Simulation summary

r2SCAN predicts that Y2RuSnSi (space group No. 12) has a principal EFG component V_zz at the Si site of -3.50 ×10²¹ V/m² and an asymmetry parameter η of the Si EFG tensor of 0.79.
r2SCAN+rVV10 predicts that Ag2AtF·H2O (space group No. 4) has a density of states effective mass for electrons of 0.22 m0, an effective density of states for electrons at T = 300 K of 2.6e+18 cm^-3, an energy separation to the next conduction band of 1.94 eV, a hole effective mass of 0.55 m0, a density of states effective mass of holes of 1.4 m0 and an effective density of states in the valence band at 300 K of 4.3e+19 cm^-3.
r2SCAN+U+rVV10 predicts that RbInVBr6 (space group P-31c) has an effective mass of electrons in the (001) plane of 0.95 m0 and an effective electron mass in the c direction of 1.4 m0.
r2SCAN+rVV10 gives CaSn4Te5 (space group I4/mmm) a first-order pressure coefficient of the electronic gap of -56.9 meV/GPa, a computed band gap volume deformation potential of 2.60 eV, a computed volume deformation potential of the minimum direct band gap of 2.61 eV and a hydrostatic bulk modulus of 45.6 GPa.
r2SCAN+rVV10 predicts that RbTlTcCl6 (space group No. 163) has an occupied Tc 4d band center relative to the valence band maximum of -2.86 eV, a Cl 3p orbital occupancy per atom of 5.4 and an occupied Cl 3p band center relative to the valence band maximum of -2.14 eV.
r2SCAN gives LaZn4Ga3 (space group No. 123) a formation enthalpy of -0.37 eV/atom.
r2SCAN gives ScRhIn4Ga (space group No. 123) a real part ε_1 of the complex permittivity for 633 nm light of -5.1 and an imaginary part of the dielectric function at 633 nm of 25.
r2SCAN+rVV10 gives Co5PtTe12 (space group No. 12) a volume per atom of 23.5 Å³ per atom.
r2SCAN predicts that ScTaAg (space group No. 129) has a L* (CIELAB colour) of 77, an a* of -1, a color parameter b* of 1 and a C* (CIELAB color) of 1.
r2SCAN+U gives K2TlNpBr6 (space group No. 14) an energy above the convex hull of 27 meV per atom and a crystallographic density D_x of 4.41 g/cc.
r2SCAN gives NbRuPtZn (space group No. 119) a shear modulus G of 81.9 GPa, an elastic modulus of 220 GPa, a transverse contraction ratio of 0.34, a crystallographic density D_x of 12.6 g/cc, a hydrostatic bulk modulus of 233 GPa and a universal anisotropy of 1.4.
r2SCAN predicts that Ba2EuReO6 (space group No. 87) has a Ba 5p orbital occupancy per atom of 5.9, a Ba 5p-band center vs. E_F (occupied states) of -13.48 eV, a Eu 5d orbital occupancy per atom of 1.2, a Eu 5d-band center vs. E_F (occupied states) of -4.74 eV, a Eu 4f orbital occupancy per atom of 6.6 and a Eu 4f-band center vs. E_F (occupied states) of -0.54 eV.
r2SCAN gives NiPtZn3Sn2 (space group No. 194) an imaginary part of the interband dielectric function at 0.5 eV of 54, an imaginary part of the interband dielectric function at 0.75 eV of 23, an imaginary part of the interband dielectric function at 1 eV of 13, an imaginary part of the interband dielectric function at 1.25 eV of 16, an imaginary part of the interband dielectric function at 1.5 eV of 25 and an imaginary part of the interband dielectric function at 2 eV of 19.
r2SCAN gives YCu3Pt4O12 (space group No. 204) an elastic stiffness constant C11 of 313 GPa, an elastic stiffness constant C12 of 182 GPa and an elastic stiffness constant C44 of 43.8 GPa.
r2SCAN gives Ce3CBi (space group No. 221) a DOS(E_F) (with SOC) of 1.43 per eV per atom.
r2SCAN+U+rVV10 gives CsMgTiBr6 (space group No. 5) a saturation magnetisation μ_0M_s of 0.036 T.